rhombohedral Al₅P₄Sb [R3m] by HSE06 hybrid DFT -> computed widest gap near the Fermi level 0.552 eV, computed gap between filled and empty levels 0.552 eV
trigonal Cd₄Zn₂Se₃Te₃ [P3m1] by HSE06 hybrid DFT -> computed widest gap near the Fermi level 1.166 eV, computed gap between filled and empty levels 1.166 eV
hexagonal Ga2S3 [P61], Mn substituting for Ga (site 1 of 2), 1 in 12 by DD-r²SCANH (remark: doubtful) -> computed widest gap near the Fermi level 1.953 eV [expt.: undoped Ga2S3 (Cc): band gap 3.2 eV]
orthorhombic YSc₆GaN₈ [Pmm2] by HISS -> computed widest gap near the Fermi level 1.779 eV, computed gap between filled and empty levels 1.779 eV